Formula  Symmetry  System  Theory  Remark  Work function [eV]
PSb  #160  two-dimensional (2D) nanosheet, 3 layers  r²SCAN+D3(BJ)  doubtful  3.73
MnNi2Zn (110) surface  #225  6.0 Å film  DFT-r2SCAN  -  4.55
FeLaSi2 (001) surface  #63  4.0 Å film  DFT-PBEsol  -  3.68
AlSnS2  R-3m  (11-20) surface, 6.9 Å film  DFT-r2SCAN  -  5.60
Ag4CuIn  Amm2  (010) surface, 8.8 Å film  DFT-r2SCAN  -  4.04
GaLiPtZr (110) surface  #216  8.9 Å film  WC  -  3.14
RhIn2  I4/mcm  (101) surface, 10.7 Å film  DFT-PBEsol  -  4.43
Mg5Sc4 (100) surface  #139  9.4 Å film  DFT-HSE06  -  3.49
CuGa4Rh3 (100) surface  #139  8.0 Å film  DFT-PBEsol  -  4.75
CuGa2Sc2 (010) surface  #12  6.2 Å film  DFT-HSE06  -  4.08
Ca2Pd6Ga  C2/m  (001) surface, 11.7 Å film  MS-PBEl  -  4.70
Nb2Se6Ti  -  P(Se) (next to 1 Nb and 2 Ti) in a sheet, 1 in 18  DFT-PBEsol  -  5.04
ScTi2Ru3  P4/mmm  (110) surface, 8.7 Å film  DFT-r2SCAN  -  4.37
Ni3Al  Pmmn  (100) surface, 4.0 Å film  DFT-r2SCAN  -  4.91
Ca3CuIn3Si2 (10-10) surface  #189  18.7 Å film  DFT-HSE06  doubtful  3.12
Ge4MoRu (100) surface  #11  12.6 Å film  OFR2  -  4.55
CoCrP (010) surface  #62  3.5 Å film  DFT-HSE06  doubtful  4.57
InMg2SnSr (100) surface  #107  9.3 Å film  HISS  doubtful: the k-mesh, or the interpolation on it, may be too coarse  3.50
AlTa (101) surface  #141  10.7 Å film  optB86b-vdW  -  4.45
RhY3 (100) surface  #62  10.6 Å film  mTASK  -  2.59
CoGeMn (10-10) surface  #194  7.0 Å film  HISS  doubtful: the cells may be in different spin or electronic states, so their differences needn't come from the stated change  4.66
ordered PdGe0.5Si0.5 (100) surface  #4  14.8 Å film  BLYP  -  4.15
In2LaPdRh (100) surface  #129  4.5 Å film  DFT-r2SCAN  -  3.51
HfTa2Te6  #12  two-dimensional (2D) nanosheet, 2 layers  rVV10  -  4.81
Ga2Sc2Zr (100) surface  #127  11.4 Å film  HISS  -  3.63
Ca2Ni (010) surface  #62  3.9 Å film  HSE12s  -  2.90
Cu2GaLaSn (100) surface  #129  10.9 Å film  PBEsol+D3(BJ)  doubtful: the cells may differ in a second way, such as a distortion that only some of them made, so their differences needn't come from the stated change  3.96
Ag2Al (010) surface  #8  5.8 Å film  DFT-PBEsol  -  4.31
AlAu4 (010) surface  #65  9.7 Å film  DFT-HSE06  doubtful  4.91
Mg5PdAg4  -  (101) film, about 13 Å thick ({510} on the underlying cubic axes)  DFT-HSE06  -  3.70
CuZnBi  Cmcm  sheet, 2 layers  HSE03  doubtful  4.04
NTiV (11-20) surface  #156  7.2 Å film  EV93  -  2.91